First-principles data

r²SCAN predicts that tetragonal Ni2FeAl (space group I4/mmm, no. 139) has a resistivity times mean free path along worst axis of 8.34 ×10⁻¹⁶ Ω m² and a spin polarisation of current of 82 %.
r²SCAN gives tetragonal MnPdAu2 (space group I-4m2, no. 119) a resistivity times mean free path along worst axis of 15.9 ×10⁻¹⁶ Ω m² and a spin polarisation of current of 37 %.
r²SCAN predicts that monoclinic Y2PtAg (space group P2_1/m, no. 11) has a resistivity times mean free path along worst axis of 26.9 ×10⁻¹⁶ Ω m².
r²SCAN predicts that PdZn2 (space group Cmcm) has a resistivity times mean free path along worst axis of 14.6 ×10⁻¹⁶ Ω m².
r²SCAN gives tetragonal TaMo2 (space group I4/mmm, no. 139) a resistivity times mean free path along worst axis of 11.4 ×10⁻¹⁶ Ω m².
r²SCAN predicts that rhombohedral Ba2Pt3SbO12 (space group R-3m, no. 166) has a resistivity times mean free path along worst axis of 73.9 ×10⁻¹⁶ Ω m² and a spin polarisation of current of -100 %.
r²SCAN gives orthorhombic Sc3NiIr (space group Pmmn, no. 59) a resistivity times mean free path along worst axis of 19.8 ×10⁻¹⁶ Ω m².
r2SCAN+rVV10 gives La8P3Te4Se (space group R-3m) a resistivity times mean free path along worst axis of 49.7 ×10⁻¹⁶ Ω m².